O_i in an m-ZrO2(010) stack with TiN(001) electrodes on both sides, 2.0 Å from the electrode's outer plane at interface 1, 9.2×10¹³ per cm² by HSE06 (remark: one site in one model; the defect moves or rebonds away from this site; only its sign was checked against measurements) -> shift of the electron barrier (positive if the effective work function rises) 0.27 eV
an N vacancy in a stack of amorphous Al2O3 between TaN(001) electrodes with 4.8 more O per nm², 4.4 Å inside the electrode from interface 1, at a site bonded to 6 Ta, 8.0×10¹³ per cm² by r2SCAN (remark: one site in one model; only its sign was checked against measurements) -> shift of the electron barrier (positive if the effective work function rises) 0.13 eV